rev-vdW-DF2//r2SCAN+rVV10 gives the reaction O-H* + SiHCl3 → O-SiHCl2* + HCl (first ligand exchange) on amorphous InGaZnO4 with 6.9 OH per nm² (1.16 nm² cell) (remark: not checked against measurements; includes a rearrangement of the surface; one patch of a glass that a learned potential made; other bonds change too) a reactant adsorption energy (negative if bound) of -1.04 eV.